Calculated properties

| Crystal | Symmetry | Case | Method | Remark | Result |
|---|---|---|---|---|---|
| FeMnCaGe2 | P4/nmm | - | r2SCAN meta-GGA | - | surface energy of the most stable facet and termination 0.65 J/m²; WF of the most easily formed facet in its most stable termination 2.24 eV |
| purpurite (manganese(III) phosphate) | - | (010)-oriented surface, on: cation | r2SCAN+U | - | adsorption energy E_ads of NH3 on a surface metal or metalloid cation -1.25 eV |
| IrThSi3 | I4mm | - | r2SCAN meta-GGA | - | formation energy -0.85 eV atom⁻¹ |
| Rh2PrP2 | P4/nmm | - | RPBE | +0.45 eV on another face | E_ad of N using RPBE -0.20 eV |